Formula, Space group, System, Functional, Remark, Result
YIn2GaP4, Pmm2, -, r2SCAN, -, density of states N(E) averaged over approximately EF ± 0.2 eV 0.424 states/eV per atom
Pb2GeSe3, P-3m1, P-3m1 order with 17% unlike pairs, HSEsol, doubtful: it includes the strain energy of another functional's geometry, relative energy taking the P-3m1 atomic ordering with 33% unlike-species pairs as zero 2.805 meV/atom